Computed values

1. ZrMoSi in Pnma, +1.5% equibiaxial strain in (001): r²SCAN unit-cell parameter a 7.094 Å, b 3.577 Å, cell parameter along the c axis 8.145 Å, calculated density 6.917 g/cm^3, mean distance to the closest neighbouring atom 2.619 Å, shortest Zr–neighbor distance in the first coordination shell 2.781 Å
2. VMoNi8 in P4/m: TM D(E) averaged from about 0.2 eV below to about 0.2 eV above EF 1.175 states/eV per atom